DFT results

Rb₂SbBr₆ (rubidium hexabromoantimonate(IV)) (Fm-3m, No. 225) | r²SCAN+rVV10 | abs. cross section per particle volume (small sphere in water, 400–700 nm) 3.1 μm²/μm³ | abs. cross section per particle volume (small sphere in water, 700–1350 nm) 0.75 μm²/μm³
TiNi2Pd3 (Cmmm) | r²SCAN | abs. cross section per particle volume (small sphere in water, 400–700 nm) 10 μm²/μm³ | abs. cross section per particle volume (small sphere in water, 700–1350 nm) 3.4 μm²/μm³
Y₂Pt₄AgGa₃ (P-4m2, No. 115) | r²SCAN | abs. cross section per particle volume (small sphere in water, 400–700 nm) 23 μm²/μm³ | abs. cross section per particle volume (small sphere in water, 700–1350 nm) 5.2 μm²/μm³
Sn₆PTe₃S₂ (C2/m, No. 12) | r²SCAN+rVV10 | abs. cross section per particle volume (small sphere in water, 400–700 nm) 8.7 μm²/μm³ | abs. cross section per particle volume (small sphere in water, 700–1350 nm) 1.8 μm²/μm³
BaSrIrGe (R3m, No. 160) | r²SCAN+rVV10 | abs. cross section per particle volume (small sphere in water, 400–700 nm) 30 μm²/μm³ | abs. cross section per particle volume (small sphere in water, 700–1350 nm) 9.3 μm²/μm³
Mg₂Ir₂B (Immm, No. 71) | r²SCAN | abs. cross section per particle volume (small sphere in water, 400–700 nm) 18 μm²/μm³ | abs. cross section per particle volume (small sphere in water, 700–1350 nm) 11 μm²/μm³
YZr4Ru5 (P4/mmm) | r²SCAN | abs. cross section per particle volume (small sphere in water, 400–700 nm) 11 μm²/μm³ | abs. cross section per particle volume (small sphere in water, 700–1350 nm) 4.4 μm²/μm³
LaSeS (I4/mmm, No. 139) | r²SCAN | abs. cross section per particle volume (small sphere in water, 400–700 nm) 27 μm²/μm³ | abs. cross section per particle volume (small sphere in water, 700–1350 nm) 4.2 μm²/μm³
SrCa5Ga6 (Cmmm) | r²SCAN | abs. cross section per particle volume (small sphere in water, 400–700 nm) 25 μm²/μm³ | abs. cross section per particle volume (small sphere in water, 700–1350 nm) 5.3 μm²/μm³
Cs3AuPo (P63/m) | r²SCAN+rVV10 | abs. cross section per particle volume (small sphere in water, 400–700 nm) 5.5 μm²/μm³ | abs. cross section per particle volume (small sphere in water, 700–1350 nm) 13 μm²/μm³
Pt5ZnTe (P4/mmm) | r²SCAN | abs. cross section per particle volume (small sphere in water, 400–700 nm) 13 μm²/μm³ | abs. cross section per particle volume (small sphere in water, 700–1350 nm) 2.2 μm²/μm³
RuRh2IrGa4 (R-3m) | r²SCAN | abs. cross section per particle volume (small sphere in water, 400–700 nm) 15 μm²/μm³ | abs. cross section per particle volume (small sphere in water, 700–1350 nm) 7.0 μm²/μm³
Mg₂Ag₃Zn₂ (C2/m, No. 12) | r²SCAN | abs. cross section per particle volume (small sphere in water, 400–700 nm) 13 μm²/μm³ | abs. cross section per particle volume (small sphere in water, 700–1350 nm) 3.6 μm²/μm³
Pd3AgAu4 (I4/mmm) | r²SCAN | abs. cross section per particle volume (small sphere in water, 400–700 nm) 21 μm²/μm³ | abs. cross section per particle volume (small sphere in water, 700–1350 nm) 5.0 μm²/μm³
AlTa₄S₈ (P6₃/mmc, No. 194) | r²SCAN | abs. cross section per particle volume (small sphere in water, 400–700 nm) 5.4 μm²/μm³ | abs. cross section per particle volume (small sphere in water, 700–1350 nm) 2.2 μm²/μm³
Y₂Ir₃PtGe₄ (P-4m2, No. 115) | r²SCAN | abs. cross section per particle volume (small sphere in water, 400–700 nm) 20 μm²/μm³ | abs. cross section per particle volume (small sphere in water, 700–1350 nm) 5.5 μm²/μm³
FeHC₅O₄ (C2/m, No. 12) | r²SCAN | abs. cross section per particle volume (small sphere in water, 400–700 nm) 2.8 μm²/μm³ | abs. cross section per particle volume (small sphere in water, 700–1350 nm) 4.6 μm²/μm³
antiperovskite Sc₃PbB | r²SCAN | abs. cross section per particle volume (small sphere in water, 400–700 nm) 12 μm²/μm³ | abs. cross section per particle volume (small sphere in water, 700–1350 nm) 3.5 μm²/μm³
La₃Cu₂Ga₇ (R-3m, No. 166) | r²SCAN | abs. cross section per particle volume (small sphere in water, 400–700 nm) 11 μm²/μm³ | abs. cross section per particle volume (small sphere in water, 700–1350 nm) 3.3 μm²/μm³
Fe₄CoSiB₂ (I4/mcm, No. 140) | r²SCAN | abs. cross section per particle volume (small sphere in water, 400–700 nm) 17 μm²/μm³ | abs. cross section per particle volume (small sphere in water, 700–1350 nm) 6.5 μm²/μm³
NbSn2 (P6222) | r²SCAN | abs. cross section per particle volume (small sphere in water, 400–700 nm) 9.4 μm²/μm³ | abs. cross section per particle volume (small sphere in water, 700–1350 nm) 2.8 μm²/μm³
CaYGa2 (Amm2) | r²SCAN | abs. cross section per particle volume (small sphere in water, 400–700 nm) 21 μm²/μm³ | abs. cross section per particle volume (small sphere in water, 700–1350 nm) 6.7 μm²/μm³
Ca3In5Br12 (P-62m) | r²SCAN+rVV10 | abs. cross section per particle volume (small sphere in water, 400–700 nm) 1.7 μm²/μm³ | abs. cross section per particle volume (small sphere in water, 700–1350 nm) 1.2 μm²/μm³
Sr₂Pd₃Cu (P6₃/mmc, No. 194) | r²SCAN | abs. cross section per particle volume (small sphere in water, 400–700 nm) 19 μm²/μm³ | abs. cross section per particle volume (small sphere in water, 700–1350 nm) 5.7 μm²/μm³